Computed values

At the ωB97X-D3(BJ) level, the product complex of the gas-phase protolysis Rh(CH2CHCHCH2)Cp + HI → Rh(CH2CHCHCH2)I + CpH (singlet) shows a Rh–C distance (bond broken in the reaction) of 2.14 Å, a Mayer bond order of the Rh–C bond broken in the reaction of 2.21, a H–I distance (bond broken in the reaction) of 2.79 Å, a Mayer bond order of the H–I bond broken in the reaction of 0.00, a rhodium–iodine distance for the bond that the reaction forms of 2.67 Å and a Mayer bond order (MBO) of the Rh–I bond created during the reaction of 0.77.

According to ωB97X-D3(BJ), an intermediate of the gas-phase ligand exchange Rh(EtCp)(chd) + AlH3 → RhH(chd) + AlH2(EtCp) (singlet, with both the old and the new bonds; chd: 1,3-cyclohexadiene) has a Rh–C distance (bond broken in the reaction) of 2.51 Å, a Mayer bond order of the Rh–C bond broken in the reaction of 0.46, an Al–H distance (bond broken in the reaction) of 1.78 Å, a Mayer bond order of the Al–H bond broken in the reaction of 0.52, a rhodium–hydrogen distance for the bond that the reaction forms of 1.72 Å and a Mayer bond order (MBO) of the Rh–H bond created during the reaction of 0.42.